First-principles data

orthorhombic FeMnRbS₃ (#20), compare: mixture; LDA against the same mixture; LDA energy relative to the mixture of competing phases -124 meV per atom
triclinic ordered Au₃Se₀.₅S₁.₅ (#1), compare: mixture; LDA against the same mixture; LDA energy relative to the mixture of competing phases 32 meV per atom
orthorhombic Sn₈AuPd (#21), compare: mixture; LDA against the same mixture; LDA energy relative to the mixture of competing phases -28 meV per atom
Hg2TiI6 (P-1), compare: mixture; LDA against the same mixture; LDA energy relative to the mixture of competing phases 52 meV per atom
LiTl2GaF6 (Fm-3m), compare: mixture; LDA against the same mixture; LDA energy relative to the mixture of competing phases -9 meV per atom
monoclinic HfSrRb₂O₄ (#13), compare: mixture; LDA against the same mixture; LDA energy relative to the mixture of competing phases -7 meV per atom
ZrCuSiP (P4/nmm), compare: mixture; LDA against the same mixture; LDA energy relative to the mixture of competing phases -40 meV per atom
tetragonal Fr₂GeRnF₆ (#139), compare: mixture; LDA against the same mixture; LDA energy relative to the mixture of competing phases 33 meV per atom
rhombohedral Au₄K₃ (#166), compare: mixture; LDA against the same mixture; LDA energy relative to the mixture of competing phases 9 meV per atom
cubic Al₃Sc₃Fe₂O₁₂ (#230), compare: mixture; LDA against the same mixture; LDA energy relative to the mixture of competing phases 168 meV per atom
orthorhombic Fe₃As₂P₄ (#58), compare: mixture; LDA against the same mixture; LDA energy relative to the mixture of competing phases 15 meV per atom
WCoP (Pnma), compare: mixture; LDA against the same mixture; LDA energy relative to the mixture of competing phases -60 meV per atom
tetragonal ZnLaSb (#129), compare: mixture; LDA against the same mixture; LDA energy relative to the mixture of competing phases 243 meV per atom
LiAl(SO4)2 (P-4), compare: mixture; LDA against the same mixture; LDA energy relative to the mixture of competing phases 87 meV per atom
orthorhombic Pt₂LaSi (#63), compare: mixture; LDA against the same mixture; LDA energy relative to the mixture of competing phases -35 meV per atom
orthorhombic Zr₃YSi₄ (#51), compare: mixture; LDA against the same mixture; LDA energy relative to the mixture of competing phases 30 meV per atom
monoclinic AlLi₂NaF₆ (#7), compare: mixture; LDA against the same mixture; LDA energy relative to the mixture of competing phases 24 meV per atom
rhombohedral ordered Ge₀.₅Si₀.₅O₂ (#146), compare: mixture; LDA against the same mixture; LDA energy relative to the mixture of competing phases 114 meV per atom
monoclinic Ba₂BC₃N₃ (#8), compare: mixture; LDA against the same mixture; LDA energy relative to the mixture of competing phases 449 meV per atom
HgB2S4 (I-4), compare: mixture; LDA against the same mixture; LDA energy relative to the mixture of competing phases -43 meV per atom
tetragonal MnCs₃F₅ (#123), compare: mixture; LDA against the same mixture; LDA energy relative to the mixture of competing phases 3 meV per atom
Tl2SiTeO6 (P-31c), compare: mixture; LDA against the same mixture; LDA energy relative to the mixture of competing phases -16 meV per atom
rhombohedral FeCuO₂, compare: mixture; LDA against the same mixture; LDA energy relative to the mixture of competing phases -12 meV per atom
rhombohedral La₃Ba₂As₄ (#166), compare: mixture; LDA against the same mixture; LDA energy relative to the mixture of competing phases 35 meV per atom